Task: estimate the BEEF-vdW on rescaled rev-vdW-DF2 geometries result for the O_Ir defect 0.6 Å beneath the Si-terminated (011) surface of IrSi (axis convention b < a < c, O relaxes away from the substitutional site) (remark: the same calculation in rev-vdW-DF2 missed its lab check on pure metals).
Answer: substitution energy ΔE_sub (O reservoir: H2O gas minus H2, Ir reservoir: solid Ir) 0.67 eV and segregation energy relative to the equivalent site 3.5 Å below the surface (negative if this site is favored) -1.43 eV

Q: What does r²SCAN+rVV10 give for a freestanding rutile-type SnO2 (P42/mnm) nanosheet with (100) faces and a thickness of 6 cation layers (both in-plane lattice parameters strained by -2%, bare faces) (remark: not checked against measurements)?
A: The E_surf (mean of both faces, relative to the equally strained crystal) is 1.65 J/m², the energy relative to the bulk rutile (P42/mnm) phase without strain is 528.0 meV per cation, the energy of the equally strained crystal that it was cut from relative to the bulk rutile (P42/mnm) phase without strain is 26.2 meV per cation and the absolute vacuum-level difference between the two surfaces is 0.00 eV.

Q: What does PBE0-D3(BJ)//ωB97X-D3(BJ) give for the gas-phase dissociation InH2Ph → InHPh + H (remark: not checked against measurements)?
A: The bond cleavage energy at 0 K is 2.93 eV.

Q: What does rev-vdW-DF2 give for the reaction H2* + F* → HF* + H* on Si-terminated MnP-type RhSi(011) (axes b < a < c) (remark: a lower path, on which other bonds change too, may exist)?
A: The length of the breaking H-H bond at the TS is 1.10 Å, the TS H···F distance (bond formation) is 1.16 Å, the magnitude of the TS imaginary frequency with the slab atoms held fixed is 973 cm⁻¹, the net Bader charge of the adsorbate at the transition state is -0.78 e and the change in forward activation energy on including zero-point energy is 0.02 eV.

Task: estimate the r²SCAN+rVV10 result for a threefold-coordinated Ga atom with one dangling bond and three N neighbours, near the interface between Al2O3 and Al0.25Ga0.75N(0001) (0.9 Å into the Al0.25Ga0.75N from interface 1, the Ga face, (0001), of Al0.25Ga0.75N against Al2O3, total charge 0, reaction: Ga-H + HF → Ga-F + H2) (remark: one path at one site in one model; an end point may not be fully relaxed; the products have a lower arrangement; not checked against measurements).
Answer: final-state energy EFS measured from the neutral passivated site and gas-phase HF at infinite separation -0.37 eV

Task: estimate the r²SCAN+rVV10//rev-vdW-DF2 result for the reaction Ti(C2H4)Cl3* → TiCl3* + C2H4* on Al-terminated Al3Ti(110) (remark: this method puts whole depositions too far uphill; may include the slab's own magnetism).
Answer: ΔE_rxn (species adsorbed separately) 0.49 eV

Q: What does optB88-vdW//rev-vdW-DF2 give for Al(CH3CH(CH2)CH3)2(Me-amd) adsorbed on Al-terminated RuAl(100) (Me-amd: N,N'-dimethylacetamidinate) (remark: the same calculation in rev-vdW-DF2 missed its lab check)?
A: The energy of adsorption (negative = exothermic) is -1.98 eV and the formation energy relative to Al(s), CH4(g), NH3(g) and H2(g) is 6.11 eV.

Task: estimate the RPBE on rescaled r²SCAN geometries result for C bound to the Ti vacancy in tetragonal AlTi (space group P4/mmm) (C with 2 Al and 3 Ti neighbors, including vacancy formation, C and Ti chemical potentials from diamond and pure Ti) (remark: not checked against measurements; run without spin, though r2SCAN would give the crystal moments; a site further from the vacancy may bind it more).
Answer: solution energy without ZPE correction 1.53 eV

Q: What does r2SCAN meta-GGA give for F at the coincidence interface of W(110) with N-terminated TiN(111) (substituting for W 1.4 Å from the interface plane, one solute atom per 0.99 nm², matched at 14:13 surface cells, rotated by 0.8°, TiN strained by 0.8% and -2.2%) (remark: not checked against measurements; an idealized interface, with no sites tried inside the TiN)?
A: The segregation energy from substitutional solution in bulk tungsten (negative when the solute is bound) is -3.49 eV.

Task: estimate the r²SCAN on r²SCAN+rVV10 geometries result for a surface Ga atom (bonded to 3 O, and to C of the adsorbate; 0.8 Å below the adsorbate-free surface's top heavy atom) beside the adsorbed product of the step AlMe2* → AlMe* + Me* (earlier: AlMe3 monomer dissociates at its bond to Me) on InGaZnO4 (amorphous, bare surface) (surface coverage 0.86 nm⁻²) (remark: one small patch, and a learned potential made the glass; the product may have lower forms).
Answer: ground-state QTAIM charge of Ga 1.63 e and Bader atomic charge q(Ga) in the core-hole final state, hole charge counted 1.99 e

Q: What does RPBE give for C-decorated Σ11 (113)[1-10] STGB of FCC Ir (solute coverage 1.17 atoms/nm²) (remark: the same calculation in r2SCAN missed its lab check)?
A: The min. E_seg, E(most stable segregation site) − E(most stable site in bulk Ir) is -0.50 eV.

Q: What does HSE06 on r²SCAN geometries give for an In atom (bonded to 5 O at 2.06 to 2.23 Å) in amorphous In-Zn oxide (In:Zn = 2:1) (defect-free, quenched sample 2) (remark: such values missed their lab check, which had only other elements; a learned potential made the glass)?
A: The C_Q(¹¹⁵In) is 238 MHz.